DFT results

a near-interfacial O_i defect in the Al2O3-on-4H-SiC(0001) structure (0.4 Å into the amorphous Al2O3 from interface 2, the C face, (000-1), of 4H-SiC against Al2O3, bonded to 1 C + 2 Si at charge +2, bonded to 1 Al + 1 C at charge -2) was studied in HISS (remark: one site in one model; its depth differs with its charge; the same calculation in HSE06 missed its lab check), where its effective correlation energy U for defect charge q = +1 equals -1.54 eV. V_N defect in the interface region of Al2SiO5 on GaN(0001) (4.1-Å depth in GaN relative to interface 1, (0001) (Ga-polar) GaN face adjoining Al2SiO5, bonded to 4 Ga atoms) was studied in TASK (remark: one site in one model; the same calculation in HSE06 missed its lab check), where its effective correlation energy U for defect charge q = +2 equals -0.14 eV, its effective correlation energy U for defect charge q = +1 equals 2.69 eV and its effective correlation energy U for defect charge q = 0 equals 0.11 eV. interstitial O in amorphous In-Ga-Zn oxide (In:Ga:Zn = 3:1:2) (at a site where it rests at charge 0 as a peroxide ion, with O bonded to Zn at 1.99 Å, In at 2.29 Å, In at 2.36 Å, and O bonded to In at 2.15 Å, In at 2.48 Å) was studied in hybrid DFT (HSE06) (remark: a learned potential made the glass; not checked against measurements, and a related check on crystals missed; a single hole may be bound too weakly; one site in one model), where its effective electron–electron correlation energy U equals -0.55 eV. Within TASK, oxygen interstitial close to the amorphous HfO2/amorphous InGa3Zn2O8 interface (distance to interface 1 = 0.7 Å, in a-HfO2, CN(O) = 2 at q = +2, CN(Hf) = 2 and CN(Zn) = 2 at q = -2) (remark: one site in one model; includes a wider rearrangement of the stack; not converged with the cell's size; the same calculation in HSE06 missed its lab check) is found to have an effective correlation energy U for defect charge q = +1 of 0.45 eV, an effective correlation energy U for defect charge q = 0 of 0.66 eV and an effective correlation energy U for defect charge q = -1 of -0.56 eV. interstitial N near the interface of amorphous HfO2 on amorphous InGaZn4O7 (0.6 Å into the amorphous HfO2 from interface 2, bonded to 3 O at charge +5, bonded to 1 Hf + 1 In + 1 O + 1 Zn at charge -1) was studied in hybrid DFT (HSE06) (remark: one site in one model; includes a wider rearrangement of the stack; its depth differs with its charge; this method missed its lab check), where its effective correlation energy U for defect charge q = +1 equals -0.12 eV. a vacancy on the Ga site near the interface of Al2O3 and In0.5Ga0.5As (110) (5.0 Å into the In0.5Ga0.5As from interface 1, the upper (110) face of In0.5Ga0.5As against Al2O3, site bonded to 4 As) was studied in HISS (remark: one site in one model; the defect moves or rebonds away from this site; not converged with the cell's size; the same calculation in HSE06 missed its lab check), where its effective correlation energy U for defect charge q = 0 equals -0.15 eV and its effective correlation energy U for defect charge q = -1 equals -0.45 eV. Within HISS, V_O defect in the interface region of HfO2 on GaN(0001) (amorphous HfO2 on GaN(000-1) (N face), interface no. 2, 1.9 Å from the interface into the HfO2, site with 2 Hf nearest neighbours) (remark: one site in one model; a nearby site is lower; a lower state of another sort isn't counted; includes a wider rearrangement of the stack; not converged with the cell's size; a lower structure may be missing; the same calculation in HSE06 missed its lab check) is found to have an effective correlation energy U for defect charge q = +1 of -0.57 eV. a Ge vacancy near the interface of GeO2 on Ge(001) (0.9 Å into the Ge from interface 1, at a site bonded to 2 Ge + 2 O) was studied in DFT (r2SCAN) (remark: one site in one model; the defect moves or rebonds away from this site; includes a wider rearrangement of the stack; not converged with the cell's size; the same calculation in HSE06 missed its lab check), where its effective correlation energy U for defect charge q = -3 equals -0.03 eV.